DFT results

Q: What does PBEsol give for Cu3TeS3Cl (space group R3m) (+1% biaxial strain in the (0001) plane) (remark: doubtful)?
A: The hole eff. mass (directional harmonic avg.) is 0.843 m_0.

Q: What does PBEsol give for Al5P4As (space group I-4)?
A: The hole eff. mass (directional harmonic avg.) is 0.325 m_0, the G_VRH is 44.44 GPa, the Hill-averaged Young's modulus is 113.3 GPa, the second-order elastic constant C11 is 133.8 GPa and the second-order elastic constant C12 is 53.85 GPa.

Task: estimate the PBEsol+D3(BJ) result for tetragonal LaOCl (space group P4/nmm) (+3% biaxial strain in the (100) plane) (remark: doubtful).
Answer: hole eff. mass (directional harmonic avg.) 1.012 m_0

Task: estimate the PBE result for SnGe2O6 (space group C2) (-1% biaxial strain in the (010) plane) (remark: doubtful).
Answer: hole eff. mass (directional harmonic avg.) 5.221 m_0

Task: estimate the PBEsol result for rhombohedral MgZn4S4Se (space group R3m) (+2.4% biaxial strain in the (0001) plane).
Answer: hole eff. mass (directional harmonic avg.) 0.419 m_0, energy relative to the unstrained structure 9.416 meV/atom and mean in-plane stress σ∥ (positive = tensile) 3.104 GPa

Q: What does PBE give for Pb2SnTiO6 (space group P4mm)?
A: The hole eff. mass (directional harmonic avg.) is 0.644 m_0.

Q: What does AM05 give for cubic PbTiO3 (space group Pm-3m)?
A: The hole eff. mass (directional harmonic avg.) is 0.419 m_0.

Task: estimate the PBEsol result for tetragonal In2GaYN4 (space group I-4).
Answer: hole eff. mass (directional harmonic avg.) 2.551 m_0

Q: What does LDA give for monoclinic Rb2GeSe3 (space group C2/m) (+3% biaxial strain in the (001) plane) (remark: doubtful)?
A: The hole eff. mass (directional harmonic avg.) is 1.913 m_0.

Task: estimate the PBEsol+D3(BJ) result for Ge3Sn2SiN8 (space group Pm) (+3% uniaxial strain along [100], other dimensions held) (remark: doubtful).
Answer: hole eff. mass (directional harmonic avg.) 3.394 m_0

Q: What does PBE give for rhombohedral NaLiNb2O6 (space group R3) (at 12 GPa) (remark: doubtful)?
A: The hole eff. mass (directional harmonic avg.) is 2.507 m_0.

Q: What does mBJ give for Ga3AlSb4 (space group Pmm2) (+1.5% uniaxial strain along [010])?
A: The hole eff. mass (directional harmonic avg.) is 0.150 m_0.